Compound  Space group  System  Theory  Result
orthorhombic Sc₂BaTe₄(1 0 0) slab  #62  -  the study of adsorption in HSE06+D4 (starting from r2SCAN's structures)  E_ads of H₂O (HSE06+D4) -1.04 eV
anatase (titanium dioxide)  -  (1 0 1) slab  the study of adsorption in HSE06+D4 (starting from r2SCAN's structures)  E_ads of H₂O (HSE06+D4) -0.82 eV; E_ads of NH₃ (HSE06+D4) -1.08 eV; E_ads(H₂O) − E_ads(NH₃) (HSE06+D4) 0.26 eV
β-vanadyl phosphate(0 0 1) slab  -  -  the study of adsorption in HSE06+D4 (starting from r2SCAN's structures)  E_ads of H₂O (HSE06+D4) -1.06 eV; E_ads of NH₃ (HSE06+D4) -1.46 eV; E_ads(H₂O) − E_ads(NH₃) (HSE06+D4) 0.39 eV
cubic RuCeRa₂O₆(1 1 1) slab  #225  -  the study of adsorption in HSE06+D4 (starting from r2SCAN's structures)  E_ads of H₂O (HSE06+D4) -1.15 eV
triclinic ZnFe₂Se₄O₁₆(0 0 1) slab  #2  -  the study of adsorption in HSE06+D4 (starting from r2SCAN's structures)  E_ads of H₂O (HSE06+D4) -0.96 eV; E_ads of NH₃ (HSE06+D4) -1.42 eV; E_ads(H₂O) − E_ads(NH₃) (HSE06+D4) 0.46 eV
orthorhombic HfPd₂Ba₄O₈(0 0 1) slab  #71  slab: large  the study of adsorption in HSE06+D4 (starting from r2SCAN's structures)  E_ads of H₂O (HSE06+D4) -0.99 eV
Ca2Zr3O8  C2/m  (100) surface  the study of adsorption in HSE06+D4 (starting from r2SCAN's structures)  E_ads of H₂O (HSE06+D4) -0.99 eV